## BiZnMgSbN<sub>4</sub> (space group Pc)
LDA results
remark: doubtful: it includes the strain energy of another functional's geometry
energy of mixing ΔE<sub>mix</sub> (reference states: Mg<sub>2</sub>BiSbN<sub>4</sub> and Zn<sub>2</sub>BiSbN<sub>4</sub>, both in space group Pmn21): 3.992 meV atom⁻¹

## Bi<sub>2</sub>ZnMg<sub>3</sub>Sb<sub>2</sub>N<sub>8</sub> (space group P1)
HSE06 results
energy of mixing ΔE<sub>mix</sub> (reference states: Mg<sub>2</sub>BiSbN<sub>4</sub> and Zn<sub>2</sub>BiSbN<sub>4</sub>, both in space group Pmn21): 1.015 meV atom⁻¹